| Crystal | System | Theory | Remark | Core-level Rh 3d5/2 binding energy (from the Fermi level, calibrated to one measured line) [eV] | Core-level Rh 3d5/2 binding-energy shift (relative to the substrate's own line) [eV] |
|---|---|---|---|---|---|
| clean Rh(111) | surface Rh atom (bonded to 9 Rh, and to 2 Si of the adsorbate; 0.2 Å above the adsorbate-free surface's top heavy atom) beside reacted Si2H6 (split into H2Si2 (on Rh) and 4 × H (on Rh)), coverage = 1.01/nm2 | RPBE ΔSCF on r2SCAN+rVV10 geometries | its lab check passed, but had no case like this; other products may be lower | 307.26 | 0.04 |